gas-phase reaction WOCl4 + HF → WOFCl3 + HCl; ωB97M(2)//PBE0-D3(BJ); 298 K reaction enthalpy: -19.4 kJ mol⁻¹
the gas-phase reaction Pt(acac)2 → Pt(CH3C(O)CHCO)(acac) + CH3, acac: acetylacetonate; RPBE//PBE0-D3(BJ) (remark: not checked against measurements); ΔHr(T = 298 K): 258.5 kJ mol⁻¹